DFT results

TiCr3B8 in R3m was studied in r²SCAN, where its increase in the magnetic moments when the cell volume grows by 1% equals 6.65 %.